Q: What does DFT-PBEsol give for Se(P) in InP (charge +1)?
A: The onsite force constant Φii of the selenium atom along any direction is 6.7 eV/Å².

Task: estimate the ωB97M-V//r²SCAN+rVV10 result for the reaction RuCpEt(CO)2 → RuC9H10O2* (in which the surface's Si-N bond parts; RuCpEt(CO)2 = dicarbonyl(cyclopentadienyl)(ethyl)ruthenium) at a full inhibitor layer of acetic acid (bound by AcOH + NH2* → C2H3O2* + NH3; 4.3 per nm²) on amorphous Si3N4 with surface densities of 4.3 NH2 and 4.3 NH per nm² (1.16 nm² cell) (remark: not checked against measurements; its edge-sharing tetrahedra may be unusually reactive; one patch of a glass that a learned potential made; the slab has a lower form).
Answer: ΔETS (vs. separated reactants) 0.89 eV, surface reaction barrier starting from the adsorbed state 1.83 eV, transition-state destabilization by the inhibitor (positive if raised), inhibited minus uninhibited surface at their respective best sites 0.45 eV and final-state energy with products adsorbed, relative to reactants at infinite separation -0.42 eV

Task: estimate the LAK + Boltzmann transport with a constant mean free path result for NaCu4S4 (space group P-3m1) (r2SCAN structure) (remark: the same calculation in r2SCAN missed its lab check; so anisotropic that a polycrystal's value can lie far from the mean; numerically unsure, as it hardly conducts in one direction).
Answer: ordinary Hall coefficient R0 at 295 K in a weak field parallel to a (negative for electron-like carriers) 6.75 ×10⁻¹⁰ m³/C, 295 K low-field ordinary Hall coefficient (B along c, electrons negative, holes positive) 10.1 ×10⁻¹⁰ m³/C and orientationally averaged weak-field ordinary Hall coefficient at 295 K 7.87 ×10⁻¹⁰ m³/C

Task: estimate the DD-r²SCAN result for Au on Si's site next to interstitial F in diamond cubic Si (space group Fd-3m) (net spin 2 μB at charge 0 and 1 μB at charge -1) (remark: it has rearranged away from the named sites; the spin is unsure; one vibration describes it poorly; such values missed their lab check).
Answer: Huang–Rhys factor S for relaxation in charge state 0 from the geometry of charge state -1 22, effective phonon energy ħΩ in charge state 0, along the 0/-1 configuration coordinate 10 meV, Huang–Rhys factor S for relaxation in charge state -1 from the geometry of charge state 0 20, effective phonon energy ħΩ in charge state -1, along the 0/-1 configuration coordinate 9 meV, PL FWHM (0 K, electron capture, initial charge 0) 0.05 eV and emission linewidth at 0 K for hole capture by the -1 charge state 0.06 eV